First-principles data

Boltzmann equation in r2SCAN predicts that Rb4MgZnO4 in I222 (temperature: 300) has a mean lattice thermal conductivity in r2SCAN at 300 K of 1.27 W/(m K), a lattice thermal conductivity in its worst direction at 300 K by the Boltzmann equation in r2SCAN of 0.67 W/(m K), a ratio of the best direction's lattice thermal conductivity to the worst's at 300 K by the Boltzmann equation in r2SCAN of 3.33, a mean width of the phonons, as a share of their frequency, at 300 K by the Boltzmann equation in r2SCAN of 5.1 % and a share of the lattice thermal conductivity that is tunnelling between modes at 300 K by the Boltzmann equation in r2SCAN of 24 %.
Experimentally, GaN (wurtzite, P63mc) has a thermal conductivity of 2.2 W/(cm K) (300 K). Boltzmann equation in r2SCAN predicts that cubic gallium nitride (temperature: 300) has a mean lattice thermal conductivity in r2SCAN at 300 K of 224 W/(m K), a lattice thermal conductivity in its worst direction at 300 K by the Boltzmann equation in r2SCAN of 223.96 W/(m K), a ratio of the best direction's lattice thermal conductivity to the worst's at 300 K by the Boltzmann equation in r2SCAN of 1.00, a mean width of the phonons, as a share of their frequency, at 300 K by the Boltzmann equation in r2SCAN of 0.2 % and a share of the lattice thermal conductivity that is tunnelling between modes at 300 K by the Boltzmann equation in r2SCAN of 1 %.
In the lab, CuAlO2 (R-3m) shows a thermal conductivity of 3.5 W/(m K) (delafossite, 298 K). Boltzmann equation in r2SCAN predicts that delafossite copper aluminum oxide in R$\bar{3}$m (temperature: 300) has a mean lattice thermal conductivity in r2SCAN at 300 K of 61.3 W/(m K).
Boltzmann equation in r2SCAN gives ScAuO$_{2}$ in R$\bar{3}$m (temperature: 300) a mean lattice thermal conductivity in r2SCAN at 300 K of 17.6 W/(m K), a lattice thermal conductivity in its worst direction at 300 K by the Boltzmann equation in r2SCAN of 15.47 W/(m K), a ratio of the best direction's lattice thermal conductivity to the worst's at 300 K by the Boltzmann equation in r2SCAN of 1.41, a mean width of the phonons, as a share of their frequency, at 300 K by the Boltzmann equation in r2SCAN of 1.6 % and a share of the lattice thermal conductivity that is tunnelling between modes at 300 K by the Boltzmann equation in r2SCAN of 1 %.